We ran r²SCAN+SOC on a (1 1 0)-oriented surface of MgIrAgIn [F-43m] (4.6 Å film) (remark: doubtful: it includes the strain energy of another functional's geometry) and found that its surface energy is 1.03 J/m2. We ran r2SCAN meta-GGA on a (10-11)-oriented surface of Pd3S2 [R32] (13.1 Å film) and found that its density of states within about 0.2 eV of the Fermi level is 0.415 states/eV per atom. When a (1 0 0)-oriented surface of Ta5Pt [C2/m] (14.4 Å film) is calculated with DFT (PBEsol), the density of states within about 0.2 eV of the Fermi level is 1.029 states/eV per atom. We ran MACE-MPA-0 (machine-learned potential) on O on the C site (O_C) in Ti2AlC MAX phase (1 in 8) and found that its substitution energy is -3.26 eV.